{"compound": "hexagonal HgZn2Te3", "space_group": "#186", "method": "DFT (r2SCAN)", "lowest zone-center optical phonon frequency (negative if imaginary) [cm⁻¹]": 17.78}
{"compound": "trigonal Al2AsSb", "space_group": "#156", "system": "(0001) biaxial strain, ε = -2%", "method": "DFT (r2SCAN)", "lowest zone-center optical phonon frequency (negative if imaginary) [cm⁻¹]": 36.52}
{"compound": "tetragonal PtZrP2", "space_group": "#129", "method": "DFT (PBEsol)", "lowest zone-center optical phonon frequency (negative if imaginary) [cm⁻¹]": -85.03}
{"compound": "monoclinic PtPd2CoSi4", "space_group": "#6", "method": "SevenNet-l3i5 (machine-learned potential)", "lowest zone-center optical phonon frequency (negative if imaginary) [cm⁻¹]": 53.23}
{"compound": "PbCdI4", "space_group": "P3m1", "system": "+1.2% biaxial strain in the (0001) plane", "method": "PBE+D3(BJ)", "lowest zone-center optical phonon frequency (negative if imaginary) [cm⁻¹]": 16.06}
{"compound": "cubic HgZn2In", "space_group": "#216", "method": "PET-OMat-S (machine-learned potential)", "lowest zone-center optical phonon frequency (negative if imaginary) [cm⁻¹]": 56.03}
{"compound": "In3AlSe4", "space_group": "I-42m", "method": "PET-OMat-S (machine-learned potential)", "lowest zone-center optical phonon frequency (negative if imaginary) [cm⁻¹]": -35.15}
{"compound": "PbGe4Se2Te3", "space_group": "I4mm", "method": "PET-OMat-S (machine-learned potential)", "lowest zone-center optical phonon frequency (negative if imaginary) [cm⁻¹]": -102.1}